ScMn$_{2}$Al$_{5}$ [I4/mmm], neutral Al-on-Sc antisite, simulation box of 32 atoms / DFT-r2SCAN / density of states within about 0.4 eV of the Fermi level: 0.444 states/eV per atom / spin polarisation near the Fermi level: -20.75 % / net spin moment of the cell: 24.05 μB / largest spin moment on one atom: 3.266 μB
La$_{2}$NiPtO$_{6}$ [C2/m], neutral Pt-on-La antisite, 30-atom cell, chemical potentials of the pure elements / DFT-HSE06 (remark: not the ground state; doubtful) / formation energy: 9.7 eV
LaYAuSi$_{3}$ [Fmmm], neutral Si self-interstitial, 24-atom cell, chemical potentials of the pure elements / r2SCAN+SOC (remark: doubtful: it includes the strain energy of another functional's geometry) / formation energy: 2.6 eV
SmBi$_{2}$O$_{4}$Br [P4/mmm], neutral vacant Bi site, simulation box of 32 atoms / DFT-r2SCAN (remark: doubtful: the cell isn't fully relaxed) / density of states within about 0.4 eV of the Fermi level: 0.407 states/eV per atom / spin polarisation near the Fermi level: 69.65 % / net spin moment of the cell: 17.01 μB / largest spin moment on one atom: 4.669 μB
ScFeIrRh [F$\bar{4}$3m] / BLYP / density of states within about 0.2 eV of the Fermi level: 0.701 states/eV per atom / mean Fermi velocity: 2.660 10⁵ m/s / spin polarisation near the Fermi level: -60.16 % / largest spin moment on one atom: 3.135 μB
AgPbI$_{3}$ [Cmc2$_{1}$], 2D sheet, 2-layer stack / DFT (LDA) / computed band gap: 2.2 eV
MnFe$_{7}$Pt$_{3}$Ni$_{3}$ [P4mm] / BLYP (remark: doubtful: it includes the strain energy of another functional's geometry) / formation energy: 0.0 eV/atom
Zr$_{4}$Zn$_{2}$ON [Amm2] / MACE-MPA-0 (machine-learned potential) / transverse speed of sound in a polycrystal: 3.244 km/s / elastic Debye temperature: 429.8 K
ordered In$_{0.75}$Ga$_{0.25}$As$_{0.5}$Sb$_{0.5}$ [Pmm2], substitutional Sn on the Sb site, site fraction 1/8 / DFT-PBEsol (remark: doubtful) / substitution energy: 0.7 eV
PdAgO2 [P2/m], (001) surface, 8.4 Å film / DFT-r2SCAN / mean distance to the nearest neighbour: 2.034 Å / distance between the film's outermost nuclei: 7.215 Å / shortest distance between two atoms: 1.986 Å
WTiSiGe$_{3}$ [C2] / mBEEF / density of states within about 0.4 eV of the Fermi level: 0.380 states/eV per atom
Rb2VSe5 [C2] / DFT-r2SCAN (remark: not the ground state) / volume: 33 Å³/atom
Fe$_{2}$Co, (001) slab, ~12 Å thick ({110} of the parent cubic lattice), outermost Fe replaced by Mn / vdW-DF-C09 / magnetic moment: 2.1 μB/atom
Cr3Si-type Mo$_{3}$Al / MS2 / density of states within about 0.4 eV of the Fermi level: 0.441 states/eV per atom
KNa$_{2}$P [Fm$\bar{3}$m] / DFT-PBEsol / lowest optical phonon at the zone centre (negative if imaginary): 126.7 cm⁻¹ / birefringence (extraordinary less ordinary index): 0.000
V2Te3 [C2/m] / HSE06+D3(BJ) / density of states within about 0.2 eV of the Fermi level: 0.294 states/eV per atom
ScIn$_{2}$CrS$_{6}$ [R3], neutral Cr-on-Sc antisite, simulation box of 40 atoms / r2SCAN+rVV10 / net spin moment of the cell: 15 μB / largest spin moment on one atom: 2.946 μB
Co$_{2}$Ni$_{3}$Al$_{2}$ [C2/m], (100) slab, 3.7-Å-thick slab / DFT-PBEsol / work function: 4.4 eV
ordered Hf$_{0.5}$Zr$_{0.5}$STe [C2/m], 2D sheet, 1L nanosheet / r2SCAN+D3(BJ) / mean distance to the nearest neighbour: 2.657 Å / height between the outermost atoms: 3.753 Å / lattice constant a: 3.805 Å / lattice constant b: 6.577 Å
Hf$_{2}$ZnC [R$\bar{3}$m], (11$\bar{2}$0) slab, 6.5-Å-thick slab / SG4 / density of states within about 0.2 eV of the Fermi level: 0.746 states/eV per atom
CuBS$_{2}$ [I$\bar{4}$2d], substitutional Zn on the B site, site fraction 1/10 / r2SCAN+D3(BJ) / substitution energy: -0.2 eV
MgFe$_{4}$Sn$_{6}$ [I$\bar{4}$2m], (001) slab, 9.5-Å-thick slab / r2SCAN+rVV10 / density of states within about 0.2 eV of the Fermi level: 0.513 states/eV per atom / largest spin moment on one atom: 2.749 μB
MgMnBi$_{2}$S$_{4}$Br$_{2}$ [C2/m], (100) slab, 12.5-Å-thick slab / DFT-HSE06 (remark: not the ground state) / computed band gap: 1.4 eV
CuPS [Pnma], (010) surface, 8.8 Å film / DFT-r2SCAN / surface energy: 0.5 J/m2